Formula	Case	Theory	Remark	Result
perovskite SrTiO₃:Na,Nb (2 Na_Sr + 2 Nb_Ti per 8 f.u.)	one quasi-random structure, cell and atomic positions fully optimized	r2SCAN+rVV10	not checked against measurements	energy of formation from the perovskites, 0.75 SrTiO₃ + 0.25 NaNbO₃ 61.9 meV per formula unit
amorphous InGaZnO_x (In/Ga/Zn molar ratio 1/4/1)	O atom (bonded to 1 In, 1 Ga and 2 Zn; 3.92 Å from the defect) at interstitial H (charge +1; as a hydroxyl; nearest metals Ga at 2.3 Å, In at 2.5 Å, In at 2.5 Å, Ga at 2.6 Å and Ga at 2.8 Å)	LAK on r2SCAN geometries	such values missed their lab check; a learned potential made the glass	oxygen-17 quadrupolar coupling C_Q 4.14 MHz
Al₂O₃(0001) (α phase, clean surface)	Cl atom (bonded to W; Cl-W 2.29 Å) of intact adsorbed WOCl4, adsorption density 0.73 nm⁻²	r2SCAN on r2SCAN+rVV10 geometries	partly dissociated, with a bond stretched by over 18%; at best metastable, as a reacted form is lower; a bond of the surface opens; less sure, as electrons probably drifted into a level that the hole pulls down	final-state partial charge on Cl from Bader analysis, including the charge of the core hole 0.12 e; Bader electrons gained by the adsorbate upon core-hole creation (overestimates the charge transfer) 0.34
Al-terminated D023-ZrAl₃(110) covered by a CH adlayer	1.47 nm² surface supercell	optB88-vdW//rev-vdW-DF2	not checked against measurements; lies above a mixture of thinner and denser layers in rev-vdW-DF2	average formation energy per adsorbate with respect to CH₄ and H₂ gases, 2.0 adsorbates/nm² 1.24 eV